{"compound": "one Co atom on suspended single-layer 1H-WSe2 with one O substituting for Se on the upper side", "system": "at its deepest site", "method": "r2SCAN+rVV10", "shortest Co-Se distance [Å]": 2.30}